Simulation summary

DFT (r2SCAN) run on GaIn2Cu3S6 (C2) finished: lattice thermal conductivity in its best direction at 300 K by the Boltzmann equation in r2SCAN = 7.12 W/(m K)
r2SCAN+D4 run on GaTe (R3m) finished: lattice thermal conductivity in its best direction at 300 K by the Boltzmann equation in r2SCAN = 18.40 W/(m K)
DFT (r2SCAN) run on Mg2Rb2S3 (C2/m) finished: lattice thermal conductivity in its best direction at 300 K by the Boltzmann equation in r2SCAN = 2.25 W/(m K)
DFT (r2SCAN) run on Zn2HfO4 (C2/m) finished: lattice thermal conductivity in its best direction at 300 K by the Boltzmann equation in r2SCAN = 16.80 W/(m K)